diamond cubic silicon, defect pair of H in an interstitial position and substitutional Sb, trigonal C_3v center, charge q = 0 / PBEsol at r2SCAN's lattice / bond length r(H–Si) at the defect centre (64-site cell, one-point Brillouin-zone sampling) 1.598 angstrom